DFT results

With PET-OMat-S (machine-learned potential), we obtain for AlCuSiSe$_{4}$ in I-4, No. 82 ((001) plane strained biaxially by +3%, remaining dimensions unchanged) a lowest q = 0 optical phonon frequency ν$_{opt}$ (minus sign if imaginary) of 67.78 cm⁻¹.
With SCAN, we obtain for Ti5CN4 in I4/m (+1.6% biaxial strain in the (001) plane) an electronic DOS in a window of about ±0.2 eV centered on the Fermi energy of 0.388 states/eV per atom.
Calculations on Ni$_{6}$FePt in Fm-3m, No. 225 with PBEsol yield an average volume per atom of 11.2 Å³ per atom.
With PET-MAD-S 1.6 (machine-learned potential), we obtain for TaW3CN3 in P3m1 a C$_{44}$ of 111.2 GPa.
With MACE-MPA-0 (machine-learned potential), we obtain for GaBi in Pm-3m (remark: doubtful: the cell is unstable against strain in DFT) a C$_{11}$ of 49.70 GPa, a C$_{12}$ of 54.45 GPa and a C$_{44}$ of 13.07 GPa.
With PBE+D3, we obtain for BiSb$_{3}$Te$_{6}$ in C2/m, No. 12 (remark: doubtful: it includes the strain energy of another functional's geometry) an energy relative to the Pm ordering of -0.308 meV per atom.
With PET-OMAD-S (machine-learned potential), we obtain for Mn$_{4}$WVCr$_{2}$ in R-3m, No. 166 (ε$_{biax}$ = +0.75% in the (0001) plane) an average volume per atom of 11.6 Å³ per atom.
Calculations on Al$_{5}$NP$_{2}$As$_{2}$ in R3m, No. 160 with PBE yield a volumetric mass density of 3.040 g/cm³, a mean nearest-neighbour distance of 2.264 Å, a cell length a of 3.816 Å, a c lattice constant of 46.86 Å and an Al-site bond distance averaged over the first neighbor shell of 2.332 Å.
With LDA, we obtain for C in Fmmm (+2% uniaxial strain along [100], other dimensions held) a total energy per atom referenced to zero strain of 9.953 meV per atom and a longitudinal stress in uniaxial tension (+) or compression (−) of 21.50 GPa.
With PBE, we obtain for Si$_{6}$Ge$_{3}$CSn$_{2}$ in Cm, No. 8 (ε$_{biax}$ = -0.75% in the (001) plane) an electronic DOS in a window of about ±0.4 eV centered on the Fermi energy of 0.133 states/eV per atom, a total energy per atom referenced to zero strain of 1.161 meV per atom and a mean in-plane stress σ$_{∥}$ (positive = tensile) of -1.047 GPa.
Calculations on TiVGe2Si2 in F222 (on the lattice of TiTaGe2Si2) with vdW-DF yield a theoretical E$_{g}$ of 0.00 eV.
With revPBE, we obtain for beta-Ti (remark: doubtful: the cell is unstable against strain in DFT) a C$_{11}$ of 85.20 GPa, a C$_{12}$ of 112.6 GPa and a C$_{44}$ of 40.85 GPa.
With r2SCAN, we obtain for KBaZrNbO6 in F-43m a volumetric mass density of 5.465 g/cm³, a mean nearest-neighbour distance of 2.192 Å, a cell length a of 8.217 Å and a mean distance between the zirconium site and the 6 closest atoms of 2.108 Å.
With LDA, we obtain for InCu in P4/mmm, No. 123 an electronic DOS in a window of about ±0.2 eV centered on the Fermi energy of 0.366 states/eV per atom and an avg. Fermi velocity v$_{F}$ of 11.21 10⁵ m/s.
With PBEsol, we obtain for Hg4SnSeTe4 in R3m a theoretical E$_{g}$ of 0.00 eV.
With LDA, we obtain for ordered Ga$_{0.5}$In$_{0.5}$Sb in P3m1, No. 156 (ε$_{biax}$ = +2% in the (0001) plane) an electronic DOS in a window of about ±0.2 eV centered on the Fermi energy of 0.043 states/eV per atom and a mean in-plane stress σ$_{∥}$ (positive = tensile) of 1.983 GPa.